r²SCAN predicts that an In atom (with a share of the trapped electrons; neighbours O at 2.22, 2.24 and 2.36 Å; nearest metal Ga at 3.05 Å; 2.69 Å from the defect) at interstitial H (charge -1; as a hydroxyl; nearest metals Zn at 2.5 Å, In at 2.5 Å, In at 2.7 Å, Zn at 2.7 Å and Zn at 2.8 Å) in amorphous InGaZnO4 (cooled at 270 K/ps) (remark: such values missed their lab check, which had only other elements; a learned potential made the glass; the structure isn't a minimum in HSE06; it may ionize in a larger cell; metals trap two of the electrons, and in HSE06 such forms are almost never as stable as charge +1; includes a lasting rearrangement of the glass) has a quadrupole coupling C_Q of ¹¹⁵In of -271 MHz and a field-gradient asymmetry η of 0.42.